At the r²SCAN+rVV10 on rescaled rev-vdW-DF2 geometries level, Pt(111) with one top-layer Pt atom replaced by F (F relaxes off the site) (remark: the same calculation in rev-vdW-DF2 missed its lab check on pure metals) shows a substitution energy of F for Pt (F referenced to gas-phase HF minus ½ H2, Pt to solid Pt) of 1.40 eV and a ΔE_seg (this site minus the equivalent site at 4.6 Å depth) of -1.46 eV.
According to r²SCAN on r²SCAN+rVV10 cells, amorphous GeO2 (remark: a learned potential made the glass) has a static dielectric constant of 5.12 and an electronic dielectric constant of 2.50.
At the RPBE//r²SCAN+rVV10 level, the etch reaction GaF3(s) + 3 HCl(g) → GaCl3(g) + 3 HF(g) of crystalline GaF3 [R-3c] (remark: only r2SCAN+rVV10 has a lab check's verdict) shows an overall energy of reaction per atom etched of 0.06 eV.
According to DFT (r2SCAN), an In atom (bonded to 6 O; 3.56 Å from the defect) at an O vacancy holding one H (charge +1; as H on metal; the missing O was bonded to 1 In, 1 Ga and 2 Zn; nearest metals Ga at 1.9 Å, Zn at 2.1 Å, Zn at 2.5 Å, In at 2.6 Å and Ga at 3.5 Å) in amorphous InGaZnO4 quenched at 3 K/ps (remark: such values missed their lab check, which had only other elements; a learned potential made the glass) has a C_Q(¹¹⁵In) of 96 MHz and a quadrupolar asymmetry of 0.56.